DFT results

formula & space group & case & theory & remark & result \\
\hline
SrMgAg & P4/nmm, tetragonal & (100) facet, t$_{film}$ = 11.3 Å & rev-vdW-DF2 & - & density of states N(E) averaged over approximately E$_F$ ± 0.2 eV 0.630 states/eV per atom \\
Hf5MoFe4 & P4/mmm & (110) surface, 4.4 Å film & PBEsol & - & density of states N(E) averaged over approximately E$_F$ ± 0.2 eV 1.156 states/eV per atom \\
YRh4Ge2 & P42/mnm & (001) surface, 3.8 Å film & HSE06 & - & density of states N(E) averaged over approximately E$_F$ ± 0.2 eV 0.417 states/eV per atom \\
IrIn$_2$O$_6$ & P4$_2$/mnm, tetragonal & (001) facet, t$_{film}$ = 14.7 Å & r2SCAN & - & density of states N(E) averaged over approximately E$_F$ ± 0.2 eV 0.200 states/eV per atom; spin polarization ratio near the Fermi energy 79.45 %; largest local magnetic moment (spin contribution) 1.221 Bohr magnetons \\
Y2CuAl3 & Cm & (010) surface, 4.4 Å film & HSE06 & doubtful & density of states N(E) averaged over approximately E$_F$ ± 0.2 eV 0.502 states/eV per atom \\
LaCuNiGe2 & P4/nmm & (100) surface, 8.4 Å film & vdW-DF2 & - & density of states N(E) averaged over approximately E$_F$ ± 0.2 eV 0.635 states/eV per atom \\
V$_5$Mo$_2$ & C2/m, monoclinic & (100) facet, t$_{film}$ = 4.5 Å & HSE06 & - & density of states N(E) averaged over approximately E$_F$ ± 0.2 eV 0.806 states/eV per atom \\
Y$_4$Pd$_2$Ag & R$\bar{3}$m, rhombohedral & (10$\bar{1}$1) facet, t$_{film}$ = 12.6 Å & HISS & - & density of states N(E) averaged over approximately E$_F$ ± 0.2 eV 0.594 states/eV per atom \\